First-principles data

According to r²SCAN, Bi-doped β-Ga2O3 (C2/m, 4.17% of Ga sites substituted, 1.6×10²¹ cm⁻³) (periodic array of neutral dopants, site beside 6 O, at the undoped r2SCAN lattice, site symmetry m) (remark: not checked against measurements) has a mean nearest-neighbor distance of Bi of 2.282 Å, a shortest nearest-neighbor distance of Bi of 2.208 Å, a longest nearest-neighbor distance of Bi of 2.354 Å, a displacement of Bi from the lattice site of 0.23 Å, a mean nearest-neighbor distance of the replaced atom in the undoped host of 1.998 Å and a mean linear lattice strain if the cell were freed of 0.883 %.
At the LDA on r²SCAN+rVV10 geometries level, a shorted metal-ferroelectric-metal structure of Pca2_1 Hf0.5Zr0.5O2(001) with O-terminated RuO2(100) as top and bottom electrodes (8 cation planes thick, ordered alloy, rutile RuO2 strained to fit the film, abrupt single-domain model, polarization counted from cubic fluorite, with 1/2 O removed and 1/2 F added for each outermost cation at its top interface) (remark: not checked against measurements; an electrode reconstructed; sensitive to spin) shows a difference between the polarities in the two interfaces' mean electron barrier (polarized up minus down) of 0.32 eV.